Calculated properties

MoO2Br adsorbed on Si-terminated Mo3Si(110) with 17.7 × 10¹⁴ atoms/cm² of predeposited Si, 1.35 nm² cell
functional: rev-vdW-DF2
remark: the surface itself rearranges; the search may have missed a lower arrangement of the layer
smallest bond length between Mo of the adsorbate and Si of the surface: 2.43 Å
smallest bond length between O of the adsorbate and Si of the surface: 1.64 Å
Mo-Br bond length of the adsorbed species: 2.51 Å
length of the longest Mo-O bond within the adsorbed species: 2.36 Å

MoCl5 adsorbed on Si-terminated tetragonal MoSi2(112) precovered with 3.2 N(CH3)2 per nm², 1.24 nm² cell
functional: rev-vdW-DF2
smallest bond length between Mo of the adsorbate and Si of the surface: 2.72 Å
smallest bond length between Cl of the adsorbate and Si of the surface: 2.25 Å
length of the longest Mo-Cl bond within the adsorbed species: 2.50 Å